[DFT-PBEsol] VFeRhPt (space group #47), +1% strain along the [001] axis, no transverse cell relaxation (remark: doubtful): lowest q = 0 optical phonon frequency ν_opt (minus sign if imaginary) = 103.3 cm^-1
[DFT-r2SCAN] In5AlP6 (space group P3m1), on the lattice of In5AlAs6: lowest q = 0 optical phonon frequency ν_opt (minus sign if imaginary) = 37.47 cm^-1
[r2SCAN+D3(BJ)] SbP5 (space group #8): lowest q = 0 optical phonon frequency ν_opt (minus sign if imaginary) = 81.22 cm^-1, κ_l,avg (300 K) = 12.58 W/mK, isotopically pure lattice thermal conductivity κ_pure at 300 K, averaged over x, y and z = 12.67 W/mK
[DFT-r2SCAN] RbCa2Cl5 (space group Immm), at 6 GPa: lowest q = 0 optical phonon frequency ν_opt (minus sign if imaginary) = 84.83 cm^-1, ⟨ε_∞⟩ = 3.006, static refractive index n(0) averaged over directions = 1.734
[DFT-PBEsol] wolframite-type nickel(II) molybdate, -2.4% uniaxial deformation along [100] (remark: not the ground state): lowest q = 0 optical phonon frequency ν_opt (minus sign if imaginary) = 114.1 cm^-1
[DFT-PBEsol] TiNiGa (space group P-62m), +1% biaxial strain in the (10-10) plane, other dimensions held: lowest q = 0 optical phonon frequency ν_opt (minus sign if imaginary) = 126.9 cm^-1
[DFT-r2SCAN] Al4NPAs2 (space group #82): lowest q = 0 optical phonon frequency ν_opt (minus sign if imaginary) = 133.5 cm^-1, κ_l,avg (300 K) = 35.05 W/mK, κ_lat ⊥ c at 300 K = 35.60 W/mK, lattice contribution to the c-axis thermal conductivity at 300 K = 33.97 W/mK, isotopically pure lattice thermal conductivity κ_pure at 300 K, averaged over x, y and z = 35.06 W/mK
[N12] In2AlBAs4 (space group #38), (001) in-plane biaxial strain of +2.25%, no out-of-plane cell relaxation: lowest q = 0 optical phonon frequency ν_opt (minus sign if imaginary) = 49.38 cm^-1
[SevenNet-0 (machine-learned potential)] PbCdSn2Se4 (space group Pmmm), +2.25% shear strain between [100] and [010]: lowest q = 0 optical phonon frequency ν_opt (minus sign if imaginary) = -57.33 cm^-1
[GAM] Mg2HgBN3 (space group #194): lowest q = 0 optical phonon frequency ν_opt (minus sign if imaginary) = -27.74 cm^-1
[GFN1-xTB (tight binding)] Al3BP2As2 (space group #25): lowest q = 0 optical phonon frequency ν_opt (minus sign if imaginary) = 28.61 cm^-1
[DFT (LDA)] ordered Mg0.5Hg0.5S (space group #141): lowest q = 0 optical phonon frequency ν_opt (minus sign if imaginary) = 47.26 cm^-1
[DFT-r2SCAN] BeCdSn2As4 (space group I-4): lowest q = 0 optical phonon frequency ν_opt (minus sign if imaginary) = 63.37 cm^-1
[DFT-r2SCAN] Ba2CaZn3O3S3 (space group #146), (0001) biaxial strain, ε = -1.5%: lowest q = 0 optical phonon frequency ν_opt (minus sign if imaginary) = 59.35 cm^-1, ⟨ε_∞⟩ = 4.610, static refractive index n(0) averaged over directions = 2.147, extraordinary minus ordinary refractive index = -0.192
[DFT-PBEsol] monoclinic gallia: lowest q = 0 optical phonon frequency ν_opt (minus sign if imaginary) = 106.0 cm^-1, κ_l,avg (300 K) = 16.56 W/mK, isotopically pure lattice thermal conductivity κ_pure at 300 K, averaged over x, y and z = 16.72 W/mK [lab value: thermal conductivity = 21 W/(m K) (β)]
[DFT-PBEsol] L10 AuCu (space group #123), +2% strain along the [100] axis, no transverse cell relaxation: lowest q = 0 optical phonon frequency ν_opt (minus sign if imaginary) = 135.3 cm^-1